DFT results

When the reaction pyrrole → NC4H4* + H* (by N-H scission) on pristine W(110) (1.13 nm² cell, gas at 10 Pa) is calculated with transition-state theory on r2SCAN+rVV10 (remark: this method missed its lab check on sticking probabilities; assumes that the H is carried off; with estimated vibrations), the log10(net TOF / s⁻¹) at 150 °C, without competing reactions is 4.0, the log10(net TOF / s⁻¹) at 250 °C, without competing reactions is 4.4, the log10(net TOF / s⁻¹) at 350 °C, without competing reactions is 4.4 and the log10(net TOF / s⁻¹) at 450 °C, without competing reactions is 4.4.
We ran r2SCAN+rVV10 on a free-standing (010) film of 6 cation layers cut from monoclinic (P21/c) HfO2 (with 2 H2O taken up on each face per 26 Å² cell) (remark: the same calculation in HSE06 missed its lab check; sensitive to the arrangement of H; the k-mesh can miss a band edge) and found that its ionization energy from the bulk VBM averaged over both surfaces is 5.96 eV.
When a substitutional gadolinium impurity at the silicon site (Gd_Si) in zircon-type O4SiZr is calculated with HSE06 (remark: not checked against measurements), the lower limit of the stable charge states is -1 e.
When O vacancy in monoclinic ZrO2(010) stack with TiN(001) electrodes and 5.5 extra O per nm² (4.6 Å from the electrode's outer plane at interface 1, in the monoclinic ZrO2, at a site bonded to 3 Zr, 9.2×10¹³ per cm²) is calculated with LAK (remark: one site in one model), the formal charge state of the defect at the electrode's EF is 2 e and the Bader charge transfer from defect to electrode, in electrons gained by the electrode is 0.91.
We ran scalar-relativistic r2SCAN on an isolated pair of neutral Cl and Co atoms (lowest electronic state found, positive if the Co end is positive) and found that its dipole moment with the atoms 0.5 Å apart is -0.78 D, its dipole moment with the atoms 0.6 Å apart is 3.71 D, its dipole moment with the atoms 0.7 Å apart is 4.73 D, its dipole moment with the atoms 0.8 Å apart is 3.63 D, its dipole moment with the atoms 0.9 Å apart is 2.81 D and its dipole moment with the atoms 1 Å apart is 1.30 D.
We ran LAK + Landauer transport on the Σ17 (530)[001] symmetric tilt grain boundary in bcc Ta (remark: the same calculation in r2SCAN missed its lab check) and found that its area-specific resistance is 0.715 fΩ m², its R̄ is 54.2 % and its Landauer G/A is 0.7578 ×10¹⁵ S/m².
We ran PBE0-D4//rev-vdW-DF2 on Au(PF3)Cl in solid form (molecular crystal, space group Pnma, 4 formula units per primitive cell) (remark: the same calculation in rev-vdW-DF2 missed its lab check on differences between like compounds) and found that its electronic sublimation energy (no vibrational corrections) is 89.7 kJ/mol, its Δ_subH at 298 K is 84.9 kJ/mol and its DFT-D4 dispersion term in the electronic sublimation energy is 71.4 kJ/mol.
When a Zn atom (neighbours O at 1.92, 1.97 and 1.98 Å; nearest metal Ga at 2.86 Å; 1.73 Å from the defect) at an O vacancy (charge +1; the missing O was bonded to 2 Ga and 2 Zn; nearest metals Zn at 1.7 Å, Ga at 1.8 Å, Ga at 2.2 Å, Zn at 2.9 Å and Ga at 3.6 Å) in amorphous GaZnO_x (Ga/Zn = 1/2) is calculated with HSE06 on r2SCAN geometries (remark: not checked against measurements; a learned potential made the glass; the isotropic part lacks core polarization; this form is never the stable one in HSE06), the isotropic value of the ⁶⁷Zn hyperfine A tensor is 124 MHz, the smallest-magnitude principal value of the ⁶⁷Zn hyperfine tensor is 114 MHz, the principal ⁶⁷Zn hyperfine coupling constant of intermediate magnitude is 117 MHz and the ⁶⁷Zn hyperfine principal value (largest in magnitude) is 140 MHz.
When a Ti atom (in Br3Ti; bonded to 3 Br, and to Ru and 2 Al of the surface) of reacted TiBr4 (split into Br3Ti (on Al and Ru) and Br (on Ru)) on clean (110) surface of RuAl (coverage 1.00 per nm²) is calculated with PBEsol ΔSCF on r2SCAN+rVV10 geometries (remark: its lab check passed, but had no case like this; its calibration, in a metal, may not carry over; other products may be lower; less sure for a transition metal in a compound), the Ti 2p3/2 binding energy (referenced to the Fermi level, calibrated to one measured line) is 454.48 eV.
When an O vacancy in amorphous InGaZnO4 (cooled at 3 K/ps) (168-atom sample no. 3, Fermi level at the conduction band minimum, against ½O2) is calculated with r2SCAN (remark: a learned potential made the glass; not checked against measurements), the formation energy of the most stable site plus percolation barrier for migration, charge +2 is 3.30 eV.
We ran r2SCAN+rVV10 on a vacuum-separated Hf0.5Zr0.5O2 (001) slab containing 4 cation planes and constructed from the tetragonal structure (space group P42/nmc) (indexed on a 3.6 × 3.6 × 5.2 Å cell, Hf and Zr in alternate planes, bare) (remark: not checked against measurements; it may have no barrier to the lower form; only metastable) and found that its interlayer separation Δz between cation planes 1 and 2 (plane 1 at the surface, two-face average) is 2.643 Å and its interlayer separation Δz between cation planes 2 and 3 (plane 1 at the surface, two-face average) is 2.633 Å.
When a tetragonal BaTiO3(001) film (space group P4mm) between two short-circuited RuO2-terminated SrRuO3(001) electrodes (17 cation planes thick, ending in BaO, cubic perovskite SrRuO3 strained to fit the film, abrupt single-domain model, with Sr in place of all the outermost cations at its top interface, polarized away from the top interface) is calculated with PBEsol on r2SCAN+rVV10 geometries (remark: not checked against measurements; sensitive to spin; a band edge may be pinned at the Fermi level), the electric field across the film thickness (negative when opposing the polarisation) is -2.3 MV/cm.
We ran r2SCAN-D4//ωB97X-D3(BJ) on the gas-phase ion-pair formation e⁻ + SnH2(OMe) → SnH2⁻ + OCH3⁺ (rearranged) + e⁻ (remark: not checked against measurements) and found that its thermochemical reaction threshold ΔE(0 K) is 8.29 eV.
When the reaction Ru(EtCp)(dmpd)* → Ru(CH3C(CH)CHC(CH2)CH3)(EtCp)* + H* on Ru(0001) precovered with 5.0 O per nm² (1.59 nm² cell, dmpd: 2,4-dimethylpentadienyl) is calculated with rev-vdW-DF2, the C-H bond length in the transition state (breaking bond) is 1.54 Å, the transition-state imaginary-mode wavenumber with immobile slab atoms, sign dropped is 1005 cm^-1, the net QTAIM charge on the adsorbate in the transition state is 0.10 e and the zero-point energy correction to the forward activation energy is -0.22 eV.
When gaseous GeCl4(NH3) (name: amminetetrachlorogermanium) is calculated with ωB97M-V//ωB97X-D3(BJ) (remark: not checked against measurements), the vertical ionization energy is 10.81 eV, the vertical first electron affinity is 0.59 eV, the adiabatic EA with the anion optimized to a complex of weakly interacting fragments is 2.03 eV and the vertical detachment energy of the anion (weakly bound fragments) is 3.70 eV.
We ran ωB97M-V//ωB97X-D3(BJ) on the homogeneous gas-phase protolytic reaction between Co(CH2CHCH2)(CO)3 and HCOOH producing Co(HCOO)(CO)3 and CH3CHCH2 and found that its κ_Eckart at 100 °C for the highest TS on the triplet path is 1.7, its κ_Eckart at 200 °C for the highest TS on the triplet path is 1.4, its κ_Eckart at 300 °C for the highest TS on the triplet path is 1.2 and its κ_Eckart at 400 °C for the highest TS on the triplet path is 1.2.
When the Ni(NO) adsorbate on the Ni/Si-terminated NiSi(111) facet is calculated with RPBE//rev-vdW-DF2 (remark: the same calculation in rev-vdW-DF2 missed its lab check; some starts fell apart, so it may be short-lived), the ΔE_form (ref. Ni(s), NH3(g), H2O(g), H2(g)) is 1.79 eV.
We ran r2SCAN on an O atom (bonded to 3 Ga; 2.81 Å from the defect) at an O vacancy (charge 0; the missing O was bonded to 3 Ga; nearest metals Ga at 1.5 Å, Ga at 1.6 Å, Ga at 2.2 Å, Ga at 3.4 Å and Ga at 3.7 Å) in amorphous GaZnO_x (Ga/Zn = 5/1) (remark: not checked against measurements; a learned potential made the glass; with the core hole its sign may differ) and found that its initial-state O 1s core-level binding energy shift relative to the O average in the defect-free film is 0.00 eV and its O 1s binding energy shift without final-state effects, relative to the same atom in the absence of the defect is -0.02 eV.
We ran PBE0-D3(BJ)//ωB97X-D3(BJ) on gaseous CoCl2(NHMe2) (name: dichloro(dimethylamine)cobalt) (remark: not checked against measurements) and found that its vertical ionization energy is 9.02 eV, its adiabatic ionization energy is 8.78 eV, its vertical first electron affinity is 1.13 eV, its adiabatic EA with the anion optimized to a complex of weakly interacting fragments is 1.41 eV and its vertical detachment energy of the anion (weakly bound fragments) is 2.81 eV.
When the reaction RuCp2 → C10H9Ru* + H* (by C-H scission, with the H going to the surface's N; RuCp2 = bis(cyclopentadienyl)ruthenium) at a full inhibitor layer of 3-hexyne (bound by hexyne → C6H9* + ½ H2; 2.8 per nm²), less one molecule per cell, on bare TiN(100) slab (1.78 nm² cell, gas at 10 Pa) is calculated with transition-state theory on rev-vdW-DF2//r2SCAN+rVV10 (remark: not checked against measurements; the product can fall back, so it assumes a further step that takes 1 s; with estimated vibrations), the log10(net TOF / s⁻¹) at 150 °C, without competing reactions is -18.4, the log10(net TOF / s⁻¹) at 250 °C, without competing reactions is -17.2 and the log10(net TOF / s⁻¹) at 350 °C, without competing reactions is -16.4.
When the reaction Hf(NMe2)4 → Hf(NMe2)3* + NMe2* (Hf(NMe2)4 = tetrakis(dimethylamido)hafnium) at a full inhibitor layer of pivalic acid (bound by tBuCOOH → C5H9O2* + ½ H2; 3.4 per nm²) on pristine Cu(111) (1.48 nm² cell, gas at 10 Pa) is calculated with transition-state theory on r2SCAN+rVV10 (remark: not checked against measurements; a higher saddle may lie on the way; an unconfirmed saddle; the inhibitors move aside, over an unknown barrier; the product can fall back, so it assumes a further step that takes 1 s; with estimated vibrations), the log10(net TOF / s⁻¹) at 150 °C, without competing reactions is -37.3, the log10(net TOF / s⁻¹) at 250 °C, without competing reactions is -33.7 and the log10(net TOF / s⁻¹) at 350 °C, without competing reactions is -31.3.
When the gas-phase reaction SiHMe(OEt)2 → SiHMe(OEt) + OEt is calculated with ωB97M-V//PBE0-D3(BJ) (remark: not checked against measurements), the BDE at 298 K is 498.2 kJ/mol, the reaction Gibbs free energy at 298 K and 1 bar is 439 kJ/mol, the reaction Gibbs free energy at 500 K and 1 bar is 397 kJ/mol and the reaction Gibbs free energy at 700 K and 1 bar is 355 kJ/mol.
We ran r2SCAN+rVV10 on N-doped rutile TiO2 (2 N on O sites and 1 O vacancy per 16 formula units) (lowest arrangement found, stress-free, space group Cm, the ideal rutile cell's axes a ≤ b) (remark: not checked against measurements; the cell is polar, so this may be a frozen ferroelectric's response; undoped rutile TiO2 comes out much too soft; includes local shifts around the defects) and found that its ionic contribution to the polarization based on formal charges is 9.8 μC cm⁻².
When the gas-phase dissociative ionization e⁻ + NbO(OMe)2 → NbO(OMe) + OCH3⁺ (rearranged) + 2 e⁻ is calculated with r2SCAN-D4//ωB97X-D3(BJ) (remark: not checked against measurements), the thermochemical reaction threshold ΔE(0 K) is 12.16 eV.